Calculations on an In atom (bonded to 5 O; to 4 O without the defect; 2.63 Å from the defect) at interstitial H (charge -1; as H on metal; nearest metals Zn at 1.8 Å, In at 1.8 Å, In at 2.6 Å, In at 3.2 Å and Ga at 3.3 Å) in am-InGaZnO4 with LAK on r²SCAN geometries (remark: such values missed their lab check, which had only other elements; a learned potential made the glass; usually not the lowest form at this charge; includes a lasting rearrangement of the glass) yield a quadrupole coupling C_Q of ¹¹⁵In of -260 MHz.
Calculations on an In atom (bonded to 6 O at 2.10 to 2.32 Å) in In-Ga-Zn oxide (amorphous, 2:1:1 metal atomic ratio) (pristine, quenched model 6) with r²SCAN with semicore states (remark: such values missed their lab check, which had only other elements; a learned potential made the glass) yield a quadrupole coupling C_Q of ¹¹⁵In of 180 MHz.
With HSE06 on r²SCAN geometries, we obtain for an In atom (bonded to 5 O; 3.61 Å from the defect) at an O vacancy holding one H (charge -1; as H on metal; the missing O was bonded to 1 In, 1 Ga and 1 Zn; nearest metals Ga at 1.9 Å, Zn at 1.9 Å, In at 2.2 Å, In at 3.5 Å and Ga at 3.5 Å) in In-Ga-Zn oxide (amorphous, 2:1:2 metal atomic ratio) (remark: such values missed their lab check, which had only other elements; a learned potential made the glass; it may ionize in a larger cell; metals trap two of the electrons, and in HSE06 such forms are almost never as stable as charge +1; the sign means little, as η is near 1) a quadrupole coupling C_Q of ¹¹⁵In of 162 MHz.
Calculations on an In atom (bonded to 5 O; 3.25 Å from the defect) at interstitial H (charge -1; as a hydroxyl; nearest metals Ga at 2.4 Å, In at 2.6 Å, Zn at 2.7 Å, In at 2.7 Å and In at 2.9 Å) in amorphous In-Ga-Zn oxide (In:Ga:Zn = 3:1:2) with LAK on r²SCAN geometries (remark: such values missed their lab check, which had only other elements; a learned potential made the glass; metals trap two of the electrons, and in HSE06 such forms are almost never as stable as charge +1; includes a lasting rearrangement of the glass) yield a quadrupole coupling C_Q of ¹¹⁵In of 209 MHz.